DFT results

Calculations on In4AlBi2Sb3 (P1, no. 1) with hybrid DFT (HSE06) (remark: doubtful: it includes the strain energy of another functional's geometry) yield a ΔH_mix relative to In4AlSb5 (I-4) and In4AlBi5 (I-4) of 2.631 meV per atom.